Computed values

SrAlBO4 (P2_1/c) by r2SCAN → magnetic moment 0.00 μB/atom
PaPtGe (P3m1) by r2SCAN → formation energy with respect to competing phases -140 meV/atom, DOS at EF 0.71 per eV per atom
Sr2LaTa3O11 (Immm) by HSE06 → theoretical direct band gap 4.72 eV, density ρ 7.04 g/cm^3, formation energy with respect to competing phases 19 meV/atom
cubic perovskite potassium manganese fluoride, transition: Néel by r2SCAN+U fit to orders → Weiss constant from a fit to ordered spin states -134 K, magnon bandwidth from energy mapping 13 meV, spin-wave speed c from a spin model fitted to the energies of magnetic orderings 4.7 km/s [observed: Curie-Weiss temperature = -158 K (single crystal, Curie-Weiss fit above 200 K, magnetic susceptibility)]
IBrCl2 (P-1) by r2SCAN+D4 → density ρ 3.49 g/cm^3
RbPb3O6 (C2/m) by r2SCAN → density ρ 6.39 g/cm^3, cohesive energy (E_coh) 3.70 eV/atom, DOS at EF 0.12 per eV per atom
Si15H4 (F-43m) by PBE → E_f 0.06 eV/atom
Ru2VSb (Fm-3m) by r2SCAN → magnetic moment 0.00 μB/atom
Tl2CuRhBr6 (I4/m), spin-unpolarized by r2SCAN+rVV10 → E_f -0.66 eV/atom
chlorogermane (Cmc2_1) by r2SCAN+rVV10 → volume 15.6 Å^3/atom
EuAl2H8 (P-1) by r2SCAN → density ρ 3.36 g/cm^3, formation energy with respect to competing phases 24 meV/atom, cohesive energy (E_coh) 2.81 eV/atom
Na3Fe2O5 (P2_1) by r2SCAN+U → E_f -1.61 eV/atom